Calculated properties

According to B2GP-PLYP-D3(BJ)//ωB97X-D3(BJ), dissociative electron capture by gaseous IF₂ to give IF⁻ and atomic fluorine (remark: not checked against measurements) has a thermochemical threshold Eth(0 K) of -0.08 eV.
At the ωB97M-V//ωB97X-D3(BJ) level, the gas-phase dissociative electron attachment e⁻ + GeMe3Cl → GeMe2Cl⁻ + CH3 (remark: not checked against measurements) shows a thermochemical threshold Eth(0 K) of 1.36 eV.
At the r2SCAN-D4//ωB97X-D3(BJ) level, the gas-phase ion-pair formation e⁻ + Zr(NMe2)3 → Zr(NMe2)2⁺ + NMe2⁻ + e⁻ (remark: not checked against measurements) shows a thermochemical threshold Eth(0 K) of 8.73 eV.
According to ωB97M-V//ωB97X-D3(BJ), dissociative electron attachment to gas-phase GaF₂I yielding I⁻ and GaF₂ (remark: not checked against measurements) has a thermochemical threshold Eth(0 K) of -0.10 eV.
At the ωB97M-V//ωB97X-D3(BJ) level, Pt⁺ production in the gas phase through e⁻ + PtI → Pt⁺ + I + 2e⁻ (remark: not checked against measurements; includes a large, rough spin-orbit shift) shows a thermochemical threshold Eth(0 K) of 11.17 eV.
According to r2SCAN-D4//ωB97X-D3(BJ), the gas-phase ion-pair formation e⁻ + TiCl2(OMe)2 → TiCl(OMe)2⁺ + Cl⁻ + e⁻ (remark: not checked against measurements) has a thermochemical threshold Eth(0 K) of 7.94 eV.
According to r2SCAN-D4//ωB97X-D3(BJ), the gas-phase ion-pair formation e⁻ + Si(allyl)(OMe)3 → Si(allyl)(OMe)2⁺ (rearranged) + OCH3⁻ + e⁻ (remark: not checked against measurements) has a thermochemical threshold Eth(0 K) of 9.51 eV.
At the r2SCAN-D4//ωB97X-D3(BJ) level, the gas-phase ion-pair formation e⁻ + GeH2(PMe3) → GeH2⁻ + PMe3⁺ + e⁻ (remark: not checked against measurements) shows a thermochemical threshold Eth(0 K) of 7.90 eV.
According to ωB97M-V//ωB97X-D3(BJ), the W(NH₂) + F⁺ + 2e⁻ channel in the electron ionization of gas-phase WF(NH₂) (remark: not checked against measurements; a ground state's spin is unsure) has a thermochemical threshold Eth(0 K) of 23.56 eV.
According to r2SCAN-D4//ωB97X-D3(BJ), dissociative electron capture by gaseous SO₂Cl to give SOCl⁻ and atomic oxygen (remark: not checked against measurements; a ground state's spin is unsure) has a thermochemical threshold Eth(0 K) of 2.05 eV.
At the ωB97M-V//ωB97X-D3(BJ) level, gas-phase formation of the bare W⁺ ion via e⁻ + W(NH₃) → W⁺ + NH₃ + 2e⁻ (remark: not checked against measurements) shows a thermochemical threshold Eth(0 K) of 8.75 eV.
According to r2SCAN-D4//ωB97X-D3(BJ), gas-phase MnO⁺ production via e⁻ + MnO(OH) → MnO⁺ + OH + 2e⁻ (remark: not checked against measurements) has a thermochemical threshold Eth(0 K) of 12.39 eV.
At the r2SCAN-D4//ωB97X-D3(BJ) level, the gas-phase dissociative electron attachment e⁻ + FeF2(CO)2 → FeF(CO)2⁻ + F (remark: not checked against measurements) shows a thermochemical threshold Eth(0 K) of 1.87 eV.
According to CCSD(T)//ωB97X-D3(BJ), the VO(OH) + O⁺ + 2e⁻ channel in the electron ionization of gas-phase VO₂(OH) (remark: not checked against measurements; a large triples correction) has a thermochemical threshold Eth(0 K) of 19.56 eV.
At the ωB97M-V//ωB97X-D3(BJ) level, the gas-phase dissociative electron attachment e⁻ + Mg(NH2)(NEtMe) → Mg(NH2) + NEtMe⁻ (remark: not checked against measurements) shows a thermochemical threshold Eth(0 K) of 2.45 eV.
According to ωB97M-V//ωB97X-D3(BJ), the gas-phase ion-pair formation e⁻ + GeH2(OMe) → GeH(OMe)⁺ + H⁻ + e⁻ (remark: not checked against measurements) has a thermochemical threshold Eth(0 K) of 9.70 eV.